an isolated pair of neutral Si and Ba atoms, lowest electronic state found, spin-unrestricted by scalar-relativistic MP2 (remark: unlike r2SCAN's) → net number of unpaired spins (0.6 Å apart) 4, net number of unpaired spins (2.4 Å apart) 0.00